Formula  Symmetry  Method  Bulk modulus [GPa]
Cu2InAlO4  No. 164  SevenNet-0+D3(BJ) (machine-learned potential)  143
LiTaTeO6  No. 74  PBEsol  114